First-principles data

The Ba_Al defect in GaAl₃P₄ [P4̄3m, #215] (atomically ordered alloy) was studied in hybrid DFT (HSE06), where its shortest Ba–P separation, defect charge -1 equals 2.87 angstrom and its Ba displacement from the ideal lattice site, charge state -1 equals 0.36 angstrom.